Simulation summary

Pt3S3Te2Se, sheet, isotropic in-plane strain of +1% | LDA (remark: doubtful) | electron affinity 4.15 eV